Simulation summary

PBEsol+DMFT run on orthorhombic TaMo2Si6 (#21) finished: maximum long-time d-shell magnetic moment in the paramagnetic phase = 0.124 Bohr magnetons, max. instantaneous d moment = 1.697 Bohr magnetons, m*/m_band = 1.065
PBEsol+DMFT run on A15 Mo3Sn (#223) finished: maximum long-time d-shell magnetic moment in the paramagnetic phase = 0.070 Bohr magnetons, max. instantaneous d moment = 1.768 Bohr magnetons, m*/m_band = 1.120
PBEsol+DMFT run on orthorhombic VPd2Zn (#69) finished: maximum long-time d-shell magnetic moment in the paramagnetic phase = 2.372 Bohr magnetons, max. instantaneous d moment = 2.857 Bohr magnetons
PBEsol+DMFT run on cubic V3Re (#225) finished: maximum long-time d-shell magnetic moment in the paramagnetic phase = 0.293 Bohr magnetons, max. instantaneous d moment = 1.899 Bohr magnetons, m*/m_band = 1.249
PBEsol+DMFT run on Ti2FeCoAl8 (I4/mmm) finished: maximum long-time d-shell magnetic moment in the paramagnetic phase = 0.550 Bohr magnetons, max. instantaneous d moment = 1.676 Bohr magnetons, m*/m_band = 1.514
PBEsol+DMFT run on BaFe2C2 (I4/mmm), -3% biaxial strain in the (001) plane finished: maximum long-time d-shell magnetic moment in the paramagnetic phase = 0.271 Bohr magnetons, max. instantaneous d moment = 1.702 Bohr magnetons, m*/m_band = 1.321
PBEsol+DMFT run on tetragonal vanadium(II) oxide (#129) finished: maximum long-time d-shell magnetic moment in the paramagnetic phase = 0.566 Bohr magnetons, max. instantaneous d moment = 1.810 Bohr magnetons, m*/m_band = 1.894
PBEsol+DMFT run on cubic HfPtNiZn (#216) finished: maximum long-time d-shell magnetic moment in the paramagnetic phase = 0.106 Bohr magnetons, max. instantaneous d moment = 0.998 Bohr magnetons, m*/m_band = 1.188
PBEsol+DMFT run on MnP-type nickel monosilicide (#62), +3% biaxial strain in the (001) plane finished: maximum long-time d-shell magnetic moment in the paramagnetic phase = 0.027 Bohr magnetons, max. instantaneous d moment = 0.977 Bohr magnetons, m*/m_band = 1.115
PBEsol+DMFT run on cubic triiron aluminide (#225), -1% biaxial strain in the (001) plane finished: maximum long-time d-shell magnetic moment in the paramagnetic phase = 2.301 Bohr magnetons, max. instantaneous d moment = 2.601 Bohr magnetons
PBEsol+DMFT run on trigonal HfNi2P2 (#164), on the lattice of TaNi2P2 finished: maximum long-time d-shell magnetic moment in the paramagnetic phase = 0.074 Bohr magnetons, max. instantaneous d moment = 0.993 Bohr magnetons, m*/m_band = 1.180
PBEsol+DMFT run on orthorhombic MoNbS2Se2 (#38) finished: maximum long-time d-shell magnetic moment in the paramagnetic phase = 0.247 Bohr magnetons, max. instantaneous d moment = 1.692 Bohr magnetons, m*/m_band = 1.144
PBEsol+DMFT run on hexagonal NbAu2 (#191) finished: maximum long-time d-shell magnetic moment in the paramagnetic phase = 0.097 Bohr magnetons, max. instantaneous d moment = 1.772 Bohr magnetons, m*/m_band = 1.116
PBEsol+DMFT run on cubic Mo2WAl (#225) finished: maximum long-time d-shell magnetic moment in the paramagnetic phase = 0.183 Bohr magnetons, max. instantaneous d moment = 1.776 Bohr magnetons, m*/m_band = 1.132
PBEsol+DMFT run on ferroelectric LN (#161), -1% biaxial strain in the (0001) plane finished: maximum long-time d-shell magnetic moment in the paramagnetic phase = 0.033 Bohr magnetons, max. instantaneous d moment = 1.359 Bohr magnetons
PBEsol+DMFT run on tetragonal Pd2PtAl (#123) finished: maximum long-time d-shell magnetic moment in the paramagnetic phase = 0.000 Bohr magnetons, max. instantaneous d moment = 0.692 Bohr magnetons, m*/m_band = 1.012
PBEsol+DMFT run on tetragonal MnGaGe (#129), -2.4% uniaxial strain along [100] finished: maximum long-time d-shell magnetic moment in the paramagnetic phase = 2.339 Bohr magnetons, max. instantaneous d moment = 2.854 Bohr magnetons
PBEsol+DMFT run on Nb2WSi6 (C222) finished: maximum long-time d-shell magnetic moment in the paramagnetic phase = 0.053 Bohr magnetons, max. instantaneous d moment = 1.709 Bohr magnetons, m*/m_band = 1.048
PBEsol+DMFT run on Heusler HfCo2Ga, -3% uniaxial strain along [111], other dimensions held finished: maximum long-time d-shell magnetic moment in the paramagnetic phase = 0.375 Bohr magnetons, max. instantaneous d moment = 1.421 Bohr magnetons, m*/m_band = 1.721
PBEsol+DMFT run on tetragonal LaNiO2 (#123), -3% biaxial strain in the (100) plane, other dimensions held finished: maximum long-time d-shell magnetic moment in the paramagnetic phase = 0.705 Bohr magnetons, max. instantaneous d moment = 1.079 Bohr magnetons, m*/m_band = 7.989
PBEsol+DMFT run on trigonal WTiAl10 (#149) finished: maximum long-time d-shell magnetic moment in the paramagnetic phase = 0.405 Bohr magnetons, max. instantaneous d moment = 1.694 Bohr magnetons, m*/m_band = 1.174
PBEsol+DMFT run on tetragonal ordered MgMnSe0.5Te1.5 (#115), on the lattice of Mg2Zn2SeTe3 finished: maximum long-time d-shell magnetic moment in the paramagnetic phase = 4.809 Bohr magnetons, max. instantaneous d moment = 4.829 Bohr magnetons
PBEsol+DMFT run on monoclinic Fe2CoPd (#12) finished: maximum long-time d-shell magnetic moment in the paramagnetic phase = 2.317 Bohr magnetons, max. instantaneous d moment = 2.643 Bohr magnetons
PBEsol+DMFT run on VSe (P63/mmc), -2.4% biaxial strain in the (0001) plane, other dimensions held (remark: not the ground state) finished: maximum long-time d-shell magnetic moment in the paramagnetic phase = 2.913 Bohr magnetons, max. instantaneous d moment = 3.077 Bohr magnetons